Crystal; System; Method; Remark; Result
amorphous HfO2 surface with an OH density of 6.7 nm⁻²; "reaction O-H* + MoO2Cl2 → O-MoO2Cl* + HCl at a full inhibitor layer of bis(dimethylamino)dimethylsilane (bound by SiMe2(NMe2)2 + H* → SiC4H12N* + C2H7N; 1.7 per nm²), 1.19 nm² cell"; optB88-vdW//r2SCAN+rVV10; "not checked against measurements; a structure isn't fully relaxed; from a constrained structure, not a true saddle; one patch of a glass that a learned potential made"; "transition-state energy (relative to the separated reactants) -0.90 eV; activation barrier (from the adsorbed state) 0.75 eV; shift of the transition-state energy by the inhibitor (inhibited less uninhibited surface, each at its best site) 0.07 eV"
TiN (100), bare; "reaction [C4H9S]* + LaCp3 → C5H5* + [C4H9S]La(C5H5)2 (LaCp3 = tris(cyclopentadienyl)lanthanum) at a full inhibitor layer of butanethiol (bound by BuSH → C4H9S* + ½ H2; 5.6 per nm²), less one molecule per cell,, 1.78 nm² cell"; r2SCAN+rVV10; "not checked against measurements; from a constrained structure, not a true saddle; the reference layer relaxed to a lower form; the top may be a constrained point on the way into the layer"; transition-state energy (relative to the separated reactants) 0.96 eV
Ru(0001), with a quarter layer of O in hcp hollows (2×2); MoCl5 adsorbed, 1.01 nm² cell; r2SCAN+rVV10; -; "change in the cell's dipole moment on adsorption (positive if its positive end points outward) -0.62 e Å; change in work function on adsorption 1.09 eV; zero-point correction to the adsorption energy 0.03 eV; harmonic entropy of adsorption (250 °C, 1 bar) -202 J/(mol K)"
pristine Mo(110); "reaction [C8H17O3P]H* + MoCl5 → [C8H17O3P]MoCl4* + HCl at a full inhibitor layer of octylphosphonic acid (bound by OctPO3H2 → PC8H18O3* + ½ H2; 5.9 per nm²), 1.54 nm² cell, gas at 10 Pa"; transition-state theory on optB88-vdW//r2SCAN+rVV10; "not checked against measurements; from a constrained structure, not a true saddle; the adsorbed precursor is ionized, so this holds only at about one per cell; the final products' energy is unknown; with estimated vibrations"; "log10 of the net rate per site in s⁻¹, ignoring competing reactions (250 °C) -69.7; log10 of the net rate per site in s⁻¹, ignoring competing reactions (400 °C) -54.4; log10 of the net rate per site in s⁻¹, ignoring competing reactions (550 °C) -44.7"
pristine W(110); "reaction LaCp3 → LaCp3* (between the inhibitors; LaCp3 = tris(cyclopentadienyl)lanthanum) at a full inhibitor layer of (dimethylamino)trimethylsilane (bound by SiMe3(NMe2) → SiC5H14N* + ½ H2; 2.0 per nm²), 1.48 nm² cell"; optB88-vdW//r2SCAN+rVV10; "not checked against measurements; may include the layer's own decomposition; the inhibitors move aside, over an unknown barrier; the top is only an upper limit; the top may be a constrained point on the way into the layer"; activation barrier (from the adsorbed state) 0.54 eV
bare Ta(110) vs. a-SiO2 (4.1 OH/nm²); initial uptake of RuO4 with no inhibitor, precursor at 10 Pa; transition-state theory on optB88-vdW//r2SCAN+rVV10 (no better than guessing on published processes); "r2SCAN+rVV10 missed its lab check on sticking probabilities; first steps on ideal surfaces, not a film's selectivity; one patch of a glass that a learned potential made; the limits are for a further step that takes 1 s or no time; the slab has a lower form; this approach missed its lab check on selectivity; uptake on Ta(110) may be too high"; "lower limit of log10 of the uptake rate on Ta(110) over that on SiO2 (150 °C) 10.1; lower limit of log10 of the uptake rate on Ta(110) over that on SiO2 (250 °C) 9.0; lower limit of log10 of the uptake rate on Ta(110) over that on SiO2 (350 °C) 8.2; upper limit of log10 of the uptake rate on Ta(110) over that on SiO2 (150 °C) 22.2; upper limit of log10 of the uptake rate on Ta(110) over that on SiO2 (250 °C) 21.1; upper limit of log10 of the uptake rate on Ta(110) over that on SiO2 (350 °C) 20.3"
a-Si3N4 with 4.3 F/nm² and 4.3 NH/nm²; reaction F* + Hf(OtBu)4 → OtBu* + HfF(OtBu)3 (Hf(OtBu)4 = tetrakis(tert-butoxo)hafnium), 1.16 nm² cell, gas at 10 Pa; transition-state theory on r2SCAN+rVV10; "this method missed its lab check on sticking probabilities; crowded by its periodic images; its edge-sharing tetrahedra may be unusually reactive; one patch of a glass that a learned potential made; the slab has a lower form; with estimated vibrations"; "log10 of the prefactor of the reaction from the adsorbed state in s⁻¹ (250 °C) 11.3; log10 of the rate constant of the reaction from the adsorbed state in s⁻¹ (250 °C) -0.2"
amorphous SiO2 with a methylated surface, used as a model of SiOCH, having 2.8 Si-CH3 and 1.4 OH per square nanometer; "reaction [C7H18NO2Si]* + Ru(tmm)(CO)3 → [C7H18NO2Si]Ru(tmm)(CO)2* + CO (Ru(tmm)(CO)3 = tricarbonyl(trimethylenemethane)ruthenium) at a full inhibitor layer of (3-aminopropyl)triethoxysilane (bound by APTES + H* → SiC7H18NO2* + C2H6O; 0.7 per nm²), 1.45 nm² cell"; rev-vdW-DF2//r2SCAN+rVV10; "not checked against measurements; an unconfirmed saddle; one patch of a glass that a learned potential made; the slab may have a lower form"; "transition-state energy (relative to the separated reactants) 1.22 eV; activation barrier (from the adsorbed state) 1.82 eV"
amorphous MoO3 with 4.1 OH per nm² (a model of molybdenum's native oxide), carrying the product of O-H* + MoOF4 → O-MoOF3* + HF; reaction MoOF3* + H2 → MoHOF2* + HF, 1.46 nm² cell, gas at 10 Pa; transition-state theory on r2SCAN+rVV10; "not checked against measurements; from a constrained structure, not a true saddle; one patch of a glass that a learned potential made; the precursor's own reaction is doubtful; with estimated vibrations"; log10 of the reaction probability per collision (250 °C) -14.4
model native oxide of W: a-WO3, 4.1 OH nm⁻²; "reaction C5H13O2Si* + H2 → C5H14O2Si + H* at a full inhibitor layer of trimethoxy(propyl)silane (bound by Si(nPr)(OMe)3 + H* → SiC5H13O2* + CH4O; 2.0 per nm²), 1.46 nm² cell"; r2SCAN+rVV10; "this method missed its lab check on layers' densities and losses; one patch of a glass that a learned potential made; the saddle covers only part of the step"; "activation barrier (from the adsorbed state) 2.45 eV; transition-state energy (relative to the separated reactants) 2.40 eV"
native oxide of Co metal (wurtzite CoO(0001) model, 5.7 bridging OH groups per nm²); "MoO2Cl2 adsorbed on a full inhibitor layer of butylphosphonic acid (bound by BuPO3H2 → PC4H10O3* + H*; 2.8 per nm²), 1.40 nm² cell"; rev-vdW-DF2//r2SCAN+rVV10; "not checked against measurements; includes a rearrangement of the surface; this method nearly closes the oxide's gap"; molecular adsorption energy (negative if bound) -0.90 eV
bare Cu(110); "MoO2Cl2 adsorbed on a full inhibitor layer of (dimethylamino)trimethylsilane (bound by SiMe3(NMe2) → SiC5H14N* + ½ H2; 1.9 per nm²), less one molecule per cell,, 1.08 nm² cell"; transition-state theory on optB88-vdW//r2SCAN+rVV10; "not checked against measurements; with estimated vibrations"; "Arrhenius activation energy of molecular desorption (400 °C) 1.89 eV; log10 of the rate constant of molecular desorption in s⁻¹ (250 °C) -1.0; log10 of the rate constant of molecular desorption in s⁻¹ (400 °C) 3.0; log10 of the rate constant of molecular desorption in s⁻¹ (550 °C) 5.6"
adsorbate-free amorphous Al2O3; "reaction HfCl4 → HfCl3* + Cl* at a full inhibitor layer of aniline (bound by aniline → C6H6N* + H*; 2.7 per nm²), 1.11 nm² cell"; HSE06-D3(BJ)//r2SCAN+rVV10; "not checked against measurements; one patch of a glass that a learned potential made"; "transition-state energy (relative to the separated reactants) 0.35 eV; activation barrier (from the adsorbed state) 1.83 eV; shift of the transition-state energy by the inhibitor (inhibited less uninhibited surface, each at its best site) 3.14 eV"
hydroxylated wurtzite ZnO(0001) (5.6 bridging OH/nm²); "reaction MoO2Cl2 → MoO2Cl* + Cl* at a full inhibitor layer of aniline (bound by aniline + OH* → C6H6N* + H2O; 4.9 per nm²), less one molecule per cell,, 1.44 nm² cell"; rev-vdW-DF2//r2SCAN+rVV10; "not checked against measurements; in the adsorbed product the ligand only bridges to the surface; other bonds change too; the polar slab has an unscreened field"; reaction energy (from the separated reactants to the adsorbed products) -1.18 eV